crystal  symmetry  case  functional  result
MgRhF6  R-3  neutral F vacancy, F-rich  r2SCAN  unrelaxed formation energy 3.66 eV; change of net moment -1 μB
zinc-blende InP  -  Au_{i} migration, q=+1  HSE06  migration barrier (in all three dimensions) 0.65 eV
Ge3SbSe6  P21/m  (001) surface, ending in Se over Ge and Se  r2SCAN+rVV10  work function 5.22 eV
TiO2-II (010)  Pbcn, orthorhombic  terminated by 2 O, with Ti beneath  r2SCAN  tensile surface stress averaged over directions 2.0 N/m
epsilon-In2S3 (01-12)  -  S-terminated, with In beneath  r2SCAN  outer atoms move out from slab middle (S) 0.09 Å
Gd3MnAlS7 (12-30)  P63, hexagonal  terminated by 2 S, with S beneath  r2SCAN  surface energy 0.76 J/m2
LaTa3O9  Pnma, orthorhombic  vacancy on the oxygen sublattice, site 8d at 0.03 0.03 0.16, in the growth that favours it most  r2SCAN with HSE06 band edges  formation energy with Fermi level at valence band top (charge +2) -6.52 eV; formation energy with Fermi level at valence band top (charge 0) 0.71 eV
pyrochlore Gd2Sn2O7  -  -  r2SCAN  net moment 0.00 μB/atom
Ni2FeSe4 (20-1)  C2/m, monoclinic  Se-terminated, with Ni beneath  r2SCAN  tensile surface stress averaged over directions 1.4 N/m
Ca2PdZn2 (101)  Immm, orthorhombic  terminated by a half layer of Zn, with Ca beneath  r2SCAN  tensile surface stress averaged over directions 0.6 N/m
Sr11In3Al4  Fm-3m  neutral Sr vacancy, site 4a at 0 0 0, Sr-rich  r2SCAN  unrelaxed formation energy 0.37 eV; change of net moment 0.5 μB
polar orthorhombic HfO2  Pca21, orthorhombic  scandium–scandium complex (Sc_{Hf}–Sc_{Hf})  r2SCAN  transition level above valence band (0/-2) 0.46 eV